Computed values

amorphous In-Ga-Zn oxide (In:Ga:Zn = 3:1:2), O atom (bonded to 4 In; 3.48 Å from the defect) at interstitial H (charge +1; as a hydroxyl; nearest metals Zn at 2.3 Å, Zn at 2.4 Å, In at 2.6 Å, In at 2.6 Å and In at 2.8 Å) by r2SCAN (remark: not checked against measurements; a learned potential made the glass; without the cell's charged background, about 0.2 eV higher per unit of positive charge; with the core hole its sign may differ) → initial-state O 1s binding energy relative to the average for oxygen in the defect-free film 0.61 eV, initial-state contribution to the O 1s binding energy shift, referenced to the same atom with no defect present 0.30 eV